First-principles data

aqueous-phase Si–O bond scission via O-attack of NH2OH on the SiO2 model cluster Si(OH)3-OSiH3, 3 further explicit waters, etchant at 1 mol/L, associative path; r2SCAN-D4/SMD//B3LYP-D4 (remark: this method missed its lab check; in ωB97M-V/SMD it lies below a neighboring minimum, so is no barrier from that side); Gibbs energy of the second transition state relative to the separated reactants (H transfer, 25 °C) 74.6 kJ/mol; Gibbs energy of the third transition state relative to the separated reactants (Si-O breaks, 25 °C) 77.3 kJ/mol
Si–Sn bond cleavage in SiH3-SnH3 (a cluster model of SiGeSn) by HF2⁻ in aqueous solution, 3 further explicit waters, etchant at 1 mol/L, associative path; PBE0-D3(BJ)/SMD//B3LYP-D4 (remark: this method missed its lab check; no saddle was found, so a constrained structure stands in for it); Gibbs energy of the second transition state relative to the separated reactants (Si-Sn breaks, 25 °C) 56.6 kJ/mol
aqueous cleavage of the Si-O bond of Si(OH)-O at a corner of the cube Si8O12, whose other corners bear H (a cluster model of SiO2) by HF with H3O⁺, 3 further explicit waters, etchant at 1 mol/L, its parts already together, associative path; ωB97M-V/C-PCM//B3LYP-D4 (remark: this method missed its lab check; in ωB97M-V/SMD it lies below a neighboring minimum, so is no barrier from that side); Gibbs energy of the second transition state relative to the separated reactants (H transfer, 25 °C) 53.9 kJ/mol
aqueous cleavage of the B-O bond of [B(OH)F2-OSiH3]⁻ (a cluster model of borosilicate glass) by acid hydrolysis with H3O⁺, 3 further explicit waters, etchant at 1 mol/L, dissociative path; LC-ωPBE-D3(BJ)/SMD//B3LYP-D4 (remark: this method missed its lab check; no saddle was found, so a constrained structure stands in for it); Gibbs energy of the second transition state relative to the separated reactants (B-O forms, 25 °C) 63.7 kJ/mol